Computed values

Crystal & Symmetry & System & Functional & Result \\
\hline
HfVSe2Te2 & P3m1, trigonal & at 1.5 GPa & rMS-RPBEl & average DOS within approximately ±0.2 eV of the Fermi level 0.468 states/eV per atom; spin polarization around the Fermi energy 57.20 %; maximum local spin moment 1.556 μ_B \\
EuAuTeF & P4/nmm, tetragonal & - & PBEsol+SOC & average DOS within approximately ±0.2 eV of the Fermi level 1.029 states/eV per atom; maximum local spin moment 6.571 μ_B; magnitude of the largest atomic orbital magnetic moment 0.167 μ_B \\
intermetallic Fe4Ir2GaSn & P-4m2, tetragonal & - & vdW-DF-cx & average DOS within approximately ±0.2 eV of the Fermi level 0.626 states/eV per atom; spin polarization around the Fermi energy -34.47 %; maximum local spin moment 2.849 μ_B \\
cerium platinum silicide CePtSi & I4_1md, tetragonal & at 4.5 GPa & r²SCAN+rVV10 & average DOS within approximately ±0.2 eV of the Fermi level 1.407 states/eV per atom \\
ScSbS & P4/nmm & +4.5% uniaxial strain along [001] & DFT (PBEsol) & average DOS within approximately ±0.2 eV of the Fermi level 0.135 states/eV per atom; strain-induced change in total energy 16.26 meV per atom; uniaxial stress (tension positive) 5.192 GPa \\
Ti3SbTe6 & R-3, rhombohedral & - & vdW-DF-cx & average DOS within approximately ±0.2 eV of the Fermi level 0.807 states/eV per atom \\
intermetallic V5CuOs4 & P4/mmm, tetragonal & using the V5CuFe4 cell parameters & LDA (VWN) & average DOS within approximately ±0.2 eV of the Fermi level 1.148 states/eV per atom \\
intermetallic Rh2CuAl3 & P4/mmm, tetragonal & - & DFT-LDA & average DOS within approximately ±0.2 eV of the Fermi level 0.243 states/eV per atom \\